Calculated properties

When Na2ScBiSb (P4/nmm) is calculated with GGA-PBEsol, the unit-cell parameter a is 4.226 Å, the c-axis lattice parameter is 16.94 Å, the mass density is 4.628 g/cc, the mean nearest-neighbour distance is 3.038 Å, the shortest center-to-vertex distance in the Bi coordination polyhedron is 2.999 Å and the longest center-to-vertex distance in the Bi coordination polyhedron is 3.488 Å.

We ran PET-MAD-S 1.6+D3(BJ) (machine-learned potential) on tin carbide (SnC) (#160) (-1.5% biaxial strain in the (0001) plane) and found that its E_strained − E_unstrained is 7.852 meV atom⁻¹ and its ⟨σ∥⟩ (tension positive) is -5.376 GPa.

We ran DFT-LDA on Al4TeSe2S (#160) and found that its hole conductivity effective mass (directional harmonic mean) is 0.303 m0, its G_VRH is 19.18 GPa, its Young's modulus E in the Hill approximation is 47.73 GPa, its C11 is 97.61 GPa and its C12 is 24.97 GPa.

When In4Ga2SbAs5 (#5) is calculated with PET-OMat-S (machine-learned potential), the frequency of the lowest Γ-point optical mode (negative values denote imaginary frequencies) is 49.57 cm^-1.

When CSi2 (Imma) is calculated with r²SCAN, the electronic density of states near the Fermi level (within about 0.2 eV) is 0.150 states/eV per atom.

We ran SevenNet-l3i5 (machine-learned potential) on VTaNbC3 (#156) and found that its G_VRH is 156.5 GPa, its Young's modulus E in the Hill approximation is 402.1 GPa, its C11 is 519.9 GPa, its C12 is 203.2 GPa, its C13 is 225.4 GPa and its C33 is 453.0 GPa.

We ran SCAN on lithium cuprate (Li2CuO2) (#15) (-1.5% uniaxial strain along [100]) and found that its calculated band gap is 0.00 eV.

When Si7C (#215) is calculated with PET-OMAD-S (machine-learned potential), the V/N is 17.2 Å^3/atom.

We ran MACE-MPA-0 (machine-learned potential) on MgCdZn2Se4 (#8) and found that its V/N is 26.2 Å^3/atom.

When Co2FeMg (#123) is calculated with MACE-MPA-0 (machine-learned potential) (remark: without LO-TO splitting), the maximum zone-center phonon frequency (no LO-TO splitting) is 286 cm^-1.

We ran SevenNet-0 (machine-learned potential) on gallium niobate (GaNbO4) (#26) (+0.75% shear strain between [100] and [010]) and found that its E_strained − E_unstrained is 0.112 meV atom⁻¹ and its σ_shear is 0.278 GPa.

We ran GGA-PBEsol on Ba3ZrNb2O9 (#123) and found that its E_form is -3.10 eV per atom.